1. an N vacancy near the interface of Si3N4 on GaN(1-100), 4.4 Å into the GaN from interface 2, at a site bonded to 4 Ga: hybrid DFT (HSE06) (remark: one site in one model; this method missed its lab check) trap energy ET − EV for the +1/0 transition, with respect to the GaN valence band 3.00 eV, Ec − E(+1/0), GaN 0.21 eV, Et − Ev (+1/0), a-Si3N4 2.02 eV, thermodynamic transition level (+1/0), energy below the conduction band minimum of amorphous Si3N4 2.42 eV, trap energy ET − EV for the 0/-1 transition, with respect to the GaN valence band 3.09 eV, Ec − E(0/-1), GaN 0.12 eV
2. Fe on Ga's site with added H near the interface of Al2O3 on GaN(0001), d = 3.4 Å into GaN, interface 1: Ga-polar GaN(0001)/Al2O3: hybrid DFT (HSE06) (remark: one site in one model; the passivant doesn't stay bonded at the defect; its depth differs with its charge; not checked against measurements) trap energy ET − EV for the +1/0 transition, with respect to the GaN valence band 1.41 eV
3. a Ga dangling bond (backed by three N) with added Br near the interface of SiO2 on the polar faces of GaN, 0.7 Å into the GaN from interface 1, the Ga face, (0001), of GaN against SiO2: hybrid DFT (HSE06) (remark: one site in one model; a metastable level; a lower structure may be missing; the passivant also bonds to other atoms; a nearby site is lower; a lower state of another sort isn't counted; this method missed its lab check) trap energy ET − EV for the +2/+1 transition, with respect to the GaN valence band 0.72 eV
4. gallium vacancy in the vicinity of the interface between a pseudomorphic Al0.5Ga0.5N layer and GaN(0001), 3.5 Å into Al0.5Ga0.5N from interface 2, N-face GaN (000-1) / Al0.5Ga0.5N, 4-fold N coordination: hybrid DFT (HSE06) (remark: one site in one model; the defect moves or rebonds away from this site; this method missed its lab check) trap energy ET − EV for the +3/0 transition, with respect to the GaN valence band 0.53 eV, Ec − E(+3/0), GaN 2.68 eV, trap energy ET − EV for the +3/0 transition, with respect to the Al0.5Ga0.5N valence band 0.94 eV, Ec − E(+3/0), Al0.5Ga0.5N 3.20 eV